Simulation summary

Q: What does DFT-r2SCAN give for thallium silver magnesium telluride (TlAgMg2Te3) (P3m1, trigonal)?
A: The formation energy is -0.7 eV per atom.